| compound | symmetry | case | functional | remark | result |
|---|---|---|---|---|---|
| AgF (argentous fluoride) | P63/mmc, No. 194 | (10-10) surface plane, thickness t = 13.2 Å | vdW-DF3-opt1 | doubtful: it includes the strain energy of another functional's geometry | surface energy γ 0.52 J/m² |
| Ba2Cd intermetallic | I4/mmm, No. 139 | (110) surface plane, thickness t = 8.9 Å | DFT-HSE06 | - | calculated energy gap 0.00 eV |
| AgFeS2 | I-42d | Cu substituting for Ag, 1 in 16 | vdW-DF-cx | doubtful: it includes the strain energy of another functional's geometry | substitution energy -0.34 eV |
| PtPd3In4 intermetallic | R3, No. 146 | neutral point defect Pd_In (next to 6 In, 6 Pd and 1 Pt), 32 atoms per supercell | DFT-HSE06 | - | near-Fermi-level density of states (DOS, window half-width ≈ 0.4 eV) 0.335 states/eV per atom |
| La6RhCo2 | P-31m | (11-20) surface, 3.5 Å film | AM05 | - | near-Fermi-level density of states (DOS, window half-width ≈ 0.2 eV) 1.370 states/eV per atom |
| Ir2BiAsS2 | P21 | - | PET-OMAD-S (machine-learned potential) | - | compression modulus 154 GPa |
| BaCaMg intermetallic | I4mm, No. 107 | - | rev-vdW-DF2 | - | near-Fermi-level density of states (DOS, window half-width ≈ 0.4 eV) 0.983 states/eV per atom |
| MgLaRh4 intermetallic | F-43m, No. 216 | neutral point defect Rh_La, 24 atoms per supercell | DFT-r2SCAN | - | near-Fermi-level density of states (DOS, window half-width ≈ 0.4 eV) 0.911 states/eV per atom |
| LaPtCu4 intermetallic | P-6m2, No. 187 | point defect Ag_Pt, site fraction 1/6 | MS-B86bl | - | near-Fermi-level density of states (DOS, window half-width ≈ 0.4 eV) 0.477 states/eV per atom |
| barium magnesium oxide BaMgO2 | Pnma, No. 62 | - | DFT-HSE06 | - | calculated energy gap 4.76 eV |
| YHfGe | P4/nmm | Ti substituting for Hf, 1 in 8 | DFT-HSE06 | - | substitution energy -0.07 eV |
| barium iron silicide BaFeSi3 | I4mm, No. 107 | (100) surface plane, thickness t = 6.4 Å | DFT-HSE06 | doubtful | WF 3.37 eV |